When H_i near the amorphous-SiO2/β-Ga2O3(-201) heterointerface (5.2 Å into the β-Ga2O3 from interface 2, bonded to 1 O at charge +1, bonded to 2 Ga at charge -1) is calculated with hybrid DFT (HSE06) (remark: one site in one model), the M_tot (spin) for charge state +1 is 0.00 Bohr magnetons, the nearest-neighbor distance of the H atom, to O, charge state +1 is 0.963 Å and the net atomic charge on the H atom from IAO population analysis, charge state +1 is 0.38 e.